r²SCAN+rVV10 gives CaTaN2 (space group P6_3/mmc) a density of 8.70 g/cm³, an energy above competing phases of 58 meV/atom, a cohesive energy of 6.49 eV/atom and a states at Fermi level of 0.28 per eV per atom. r2SCAN meta-GGA gives BaGa (space group Pm-3m) a density of 4.95 g/cm³, an energy above competing phases of 125 meV/atom, a cohesive energy of 2.80 eV/atom and a states at Fermi level of 0.04 per eV per atom. r²SCAN+rVV10 gives ordered W0.5Mo0.5O3 (space group Pc) a density of 6.04 g/cm³ and a cohesive energy of 6.14 eV/atom. r2SCAN meta-GGA predicts that Li4Ba3Sb4 (space group Immm) has a density of 4.81 g/cm³, an energy above competing phases of -8 meV/atom, a cohesive energy of 3.12 eV/atom and a states at Fermi level of 0.05 per eV per atom.